Calculated properties

With r2SCAN, we obtain for a Ga atom (bonded to 4 O; to 5 O without the defect; 2.55 Å from the defect) at interstitial H (charge -1; as H on metal; nearest metals Ga at 1.6 Å, Ga at 2.5 Å, Ga at 2.8 Å, Ga at 3.0 Å and Ga at 3.3 Å) in amorphous oxide of Ga and Zn in the atomic ratio 5:1 (remark: not checked against measurements; a learned potential made the glass; usually not the lowest form at this charge; without the cell's charged background, about 0.2 eV higher per unit of positive charge; with the core hole its sign may differ) an initial-state Ga 1s binding-energy shift (relative to its element's mean in the defect-free film) of -0.57 eV and an initial-state Ga 1s binding-energy shift (relative to the same atom without the defect) of -0.17 eV. Calculations on the removal of one bromine atom from an isolated GeHBr2 molecule to leave GeHBr with B2GP-PLYP-D3(BJ)//ωB97X-D3(BJ) (remark: not checked against measurements) yield a bond dissociation energy at 0 K of 2.04 eV.